Computed values

a-Sr0.9Al0.1O1.05/InP interface | r2SCAN meta-GGA (remark: a learned potential made the glass; this method failed its lab check) | ρ (insulator): 4.289 g/cc | ε_inf (insulator): 3.281
amorphous Ti0.9B0.1O1.95 on 4H-SiC | r2SCAN with hybrid band edges (remark: a learned potential made the glass; this method failed a lab check: barrier for electrons) | CBO (insulator − the semiconductor): -0.089 eV
triclinic Y2MoO3(SeO3)3 in P-1, substitutional C on the O site, Wyckoff position 2i (0.08, 0.6, 0.38), at the chemical potential limit that most favours the defect | r2SCAN with HSE06 band edges (remark: further charges may be stable) | defect formation energy ΔH_D,q (q = +3, E_F = E_V): 0.08 eV
monoclinic Sr8RhPdAu2 in P2/m, 197Au Mössbauer resonance | r2SCAN meta-GGA | quadrupole splitting (QS) at the Au site: -0.39 mm/s | V_zz(Au): -3.68 ×10²¹ V/m² | electric field gradient asymmetry η at the gold nucleus: 0.05
MgIr2Ga in P4/mmm | r2SCAN meta-GGA | V_zz(Ir): -3.70 ×10²¹ V/m² | electric field gradient asymmetry η at the iridium nucleus: 0.32
hexagonal Mg3Au in P6_3cm | r2SCAN meta-GGA | first (lowest) plasmon energy: 9.90 eV
I4mm BaSrTi2O6(110) [perovskite (100)] on Cmc21 Rb2Se3(010) | r2SCAN+rVV10 with HSE06 band edges | VBO (film − the substrate): -1.71 eV | CBO (film − the substrate): 0.05 eV
Ba2SrWO6 in R-3, N on O's site, in the growth that favours it most | r2SCAN with HSE06 band edges | defect formation energy ΔH_D,q (q = +1, E_F = E_V): -0.17 eV
Pnma SrIn2O4(001) on Cmcm CaPtO3(001) | r2SCAN+rVV10 | work of interfacial separation: 3.00 J/m2 | shortest interatomic distance across the interface: 1.99 angstrom | interfacial dipole energy: -2.04 eV
triclinic C11H11BF2O3S in P-1 | r2SCAN+rVV10 shifted to the HSE06 gap | reciprocal dispersive power: 6.2
LiBaAgGeS4 in I-4 | r2SCAN meta-GGA | rms atomic displacement of lithium per Cartesian direction at 298 K: 0.150 angstrom | rms atomic displacement of silver per Cartesian direction at 298 K: 0.169 angstrom | rms atomic displacement of barium per Cartesian direction at 298 K: 0.106 angstrom | rms atomic displacement of germanium per Cartesian direction at 298 K: 0.093 angstrom | rms atomic displacement of sulfur per Cartesian direction at 298 K: 0.109 angstrom
Pa-3 PdAs2 (111)/R-3m GeSb2Te4 (0001) Schottky contact | r2SCAN+rVV10 with HSE06 band edges (remark: this method failed a lab check: a barrier's change between two metals on one substrate) | φ_Bn: -0.09 eV | φ_Bp: 0.21 eV
Pm-3m YAg(110) on Fd-3m Bi2Sn2O7(110) | r2SCAN+rVV10 with HSE06 band edges (remark: this method failed a lab check: a barrier's change between two metals on one substrate) | φ_Bn: 0.55 eV
tetragonal CeNiBeP2 in I-4m2 | r2SCAN meta-GGA | magnetisation μ_0M: 0.13 T | spin polarization at the Fermi level: 53 %
orthorhombic SrHfTe3 in Pnma | r2SCAN+rVV10 | electric field gradient asymmetry η at the hafnium nucleus: 0.02
monoclinic TaPdPt3 in C2/c | r2SCAN meta-GGA | electric field gradient asymmetry η at the tantalum nucleus: 0.36